Computed values

W3ReS4Se4 (Pmm2), P substituting for Se (site 2 of 2), 1 in 8
functional: DFT-LDA
N(E) within ~0.4 eV of E_F: 0.316 states/eV per atom
total magnetic moment per cell: 0.002 μB
maximum spin magnetic moment on a single atom: 0.001 μB

Ti8Fe3CoIn4 (No. 1)
functional: r²SCAN
average distance d_avg from Fe to the 9 nearest atoms: 2.542 angstrom

Ta (Im-3m), Hf substituting for Ta, 1 in 32
functional: r2SCAN+rVV10
remark: doubtful: it includes the strain energy of another functional's geometry
energy of substitution: 0.41 eV

CsScS2 (R3m)
functional: r2SCAN+rVV10
cell volume per atom: 25.6 A^3/atom

NaHgF3(11-20) surface (No. 161), 8.8 Å thick film
functional: DFT-LDA
calculated min. direct gap: 1.995 eV

Cs2SnBr4I2(100) surface (No. 139), 15.9 Å thick film
functional: GAM
conduction band minimum below the vacuum level: 4.96 eV

CaMgC3 (No. 31)
functional: DFT-LDA
bulk modulus: 79 GPa

Fe2PtNi4 (No. 8)
functional: PET-OMat-S (machine-learned potential)
bulk modulus: 147 GPa

stannic sulfide (No. 166), Mg substituting for Sn (Mg_Sn) (site 1 of 2), 1/12 substitution
functional: PET-OMAD-S (machine-learned potential)
remark: doubtful: it includes the strain energy of another functional's geometry
energy of substitution: 0.83 eV

NiGe (P4/nmm), (001) surface, 4.8 Å film
functional: r2SCAN+rVV10
remark: doubtful: the k-mesh, or the interpolation on it, may be too coarse
electron work function: 4.69 eV

rubidium difluoroiodate (No. 29)
functional: GGA-PBEsol
cell volume per atom: 18.6 A^3/atom

NbV2Ga2, (001) film, about 10 Å thick ({110} on the underlying tetragonal axes), with W for the outermost V
functional: HSE12s
calculated E_g: 0.00 eV